crystal  space group  theory  result
SbY6Zn2  Immm  r2SCAN meta-GGA  mean Bader charge (Y) 1.09 e; mean Bader charge (Zn) -2.15 e; mean Bader charge (Sb) -2.22 e
CH3Cl3Te  P21/c  r2SCAN+rVV10 shifted to the HSE06 gap  refractive index at 589 nm (at 42° from c) 1.88; refractive index at 589 nm (along b) 2.11; refractive index at 589 nm (at 11° from a) 2.17